DFT results

Task: estimate the BEEF-vdW result for Hf4MnFe3 (P4/mmm) (remark: doubtful: the average over energy may be far from the value at the Fermi level itself, and can even change the other way).
Answer: density of states within about 0.4 eV of the Fermi energy 0.616 states/eV per atom